First-principles data

A random alloy of Pd2Ge0.238As0.762 (P-62m) was studied in r2SCAN, where its ΔHf equals -0.4 eV/atom.
Within r²SCAN+rVV10, a random alloy of Ba3Bi0.5Sb0.5N (P63/mmc) is found to have a ΔHf of -1.1 eV/atom.
A randomly mixed alloy of Cd0.257Zn0.743Te (F-43m, #216) was studied in r²SCAN+rVV10, where its ΔHf equals -0.5 eV/atom.
Within r²SCAN+rVV10, In2AlAs3 (I-4m2) is found to have a ΔHf of -0.4 eV/atom.